Formula, Space group, System, Theory, Remark, Result, experiment
MoSn4O11, "P-1, no. 2", -, HSE06, -, computed least direct gap 3.34 eV; computed band gap with spin-orbit coupling 3.34 eV, -
ordered Ge0.5Si0.5As, "Cm, no. 8", carriers: holes, "HSE06 with spin-orbit coupling where it matters, averaged at 300 K, over all directions", -, mean hole mass in HSE06 0.50 mₑ, -
monoclinic Ti2La2O7, -, temperature: 300, HSE06, -, lattice thermal conductivity in its best direction at 300 K by the Boltzmann equation in HSE06 2.32 W/(m K); mean lattice thermal conductivity with one isotope of each element at 300 K by the Boltzmann equation in HSE06 1.82 W/(m K); share of the heat-carrying phonons' scattering that is by four-phonon collisions at 300 K by the Boltzmann equation in HSE06 10.1 %; free path beyond which half of the heat is carried at 300 K by the Boltzmann equation in HSE06 8.3 nm; lattice thermal conductivity along a at 300 K by the Boltzmann equation in HSE06 2.32 W/(m K); lattice thermal conductivity along b at 300 K by the Boltzmann equation in HSE06 2.08 W/(m K), -
Co6Zr2B (311), "Fm-3m, no. 225", -, r²SCAN, -, surface energy 2.57 J/m2, -
normal spinel In2MgO4, -, -, r²SCAN, -, formation energy -2.13 eV/atom, -
beta-AgLi (210), "Pm-3m, no. 221", -, r²SCAN, -, surface energy 0.78 J/m2, -
ordered Zr0.5Ti0.5Te3, "Pm, no. 6", -, r2SCAN+rVV10, -, bulk modulus 35 GPa, -
ZnTe, P6422, (11-20) surface, r2SCAN+rVV10, -, surface energy 0.46 J/m2, "ZnTe (F-43m): surface energy 0.56 J/m² ((110) face, fracture energy, fracture experiments)"
Cr2PrSi2C (001), "P4/mmm, no. 123", -, r²SCAN, -, surface energy 1.56 J/m2, -
LiCsS, "P4/nmm, no. 129", -, G0W0 from r2SCAN, -, least direct gap by G0W0 from r2SCAN 4.49 eV; excess of the least direct gap over the band gap by G0W0 from r2SCAN 0.00 eV, -
Bi2NiCoZr2CaSb, "P3m1, no. 156", temperature: 300, "Boltzmann equation in PET-MAD, on a structure that the potential relaxed and DFT didn't", -, "mean lattice thermal conductivity at 300 K by the Boltzmann equation in a learned potential 4.74 W/(m K); lattice thermal conductivity in its best direction at 300 K by the Boltzmann equation in a learned potential 5.80 W/(m K); lattice thermal conductivity in its worst direction at 300 K by the Boltzmann equation in a learned potential 2.62 W/(m K); ratio of the best direction's lattice thermal conductivity to the worst's at 300 K by the Boltzmann equation in a learned potential 2.22; mean lattice thermal conductivity with one isotope of each element at 300 K by the Boltzmann equation in a learned potential 4.79 W/(m K); mean width of the phonons, as a share of their frequency, at 300 K by the Boltzmann equation in a learned potential 0.70 %", -
W2HfO8, "P2, no. 3", -, r²SCAN, -, density 7.93 g/cm³; energy above competing phases 56 meV/atom; cohesive energy 6.76 eV/atom, -
PtOsZr2Sb2, "P2_1/m, no. 11", -, "r2SCAN, with independent particles", -, film's extinction coefficient k at 365 nm 2.46; film's refractive index n at 365 nm 3.11, -
V6Ti4TlCsO24, "R-3, no. 148", -, r2SCAN+U, -, net magnetic moment 0.00 μB/atom, -
MgCu2O3, "Pmmn, no. 59", -, r2SCAN+U+rVV10, without LO-TO splitting, highest zone-center phonon frequency 598 cm-1, -
InSn4Sb7, P-3m1, -, r2SCAN+rVV10, -, net magnetic moment 0.00 μB/atom, -
Co5Te8, "P-3m1, no. 164", -, r²SCAN, -, volume 21.6 Å³/atom, -
YB2C2, I4/mcm, (103) surface, r²SCAN, -, surface energy 1.86 J/m2, -
ScZr4B4C3, P-3m1, -, "r2SCAN, Reuss's bound at 300 K", -, Reuss bulk modulus at 300 K by r2SCAN 208.2 GPa, -
Ru3Ti3AsP2, "P-62m, no. 189", spin-orbit: if heavy, isotropic Eliashberg theory in r2SCAN, -, superconducting temperature by isotropic Eliashberg theory 10.8 K, -
wurtzite GeSi, P63mc, temperature: 300, Boltzmann equation in r2SCAN, -, "mean lattice thermal conductivity in r2SCAN at 300 K 111.5 W/(m K); lattice thermal conductivity in its worst direction at 300 K by the Boltzmann equation in r2SCAN 97.88 W/(m K); ratio of the best direction's lattice thermal conductivity to the worst's at 300 K by the Boltzmann equation in r2SCAN 1.21; mean width of the phonons, as a share of their frequency, at 300 K by the Boltzmann equation in r2SCAN 0.16 %; share of the lattice thermal conductivity that is tunnelling between modes at 300 K by the Boltzmann equation in r2SCAN 0.03 %", -
SnLu3Se2, "Immm, no. 71", spin-orbit: if heavy, "the Boltzmann equation for a metal (r2SCAN, scaled by Ziman's formula, with PBEsol's spin-orbit correction)", -, "phonon-limited resistivity at 77 K by Ziman's formula in r2SCAN, with any correction for spin-orbit coupling 4.84 μΩ cm", -
ordered Zr0.75Ti0.25Ta4N6, "P312, no. 149", -, r²SCAN, -, density 11.98 g/cm³; states at Fermi level 0.05 per eV per atom, -
InLiTe2, "Pmc2_1, no. 26", -, "PBEsol's bands and phonons, by Fröhlich's formula", -, Fröhlich coupling α of the more strongly coupled carrier 0.80, -